At the rVV10 level, Caᵢ× in CaH₂O₂ (P-3m1, No. 164) (45-atom cell, from the pure elements) shows a defect formation enthalpy ΔH_f of 2.04 eV.
According to DFT (PBEsol), Oᵢ× in Rb₂LiAlH₆ (P-3m1, No. 164) (60-atom cell, from the pure elements) has a defect formation enthalpy ΔH_f of -3.73 eV.
At the DFT (PBEsol) level, a neutral Y vacancy (next to 2 Pt and 14 Zn) in Y3Pt2Zn9 (C2/m) (28-atom cell, from the pure elements) (remark: doubtful: it relaxed to a cell whose proportions differ from the given one's by over 8%) shows a defect formation enthalpy ΔH_f of 3.46 eV.
According to r2SCAN meta-GGA, Cuᵢ× in Y₆VO₁₂ (R-3, No. 148) (38-atom cell, from the pure elements) has a defect formation enthalpy ΔH_f of -1.43 eV.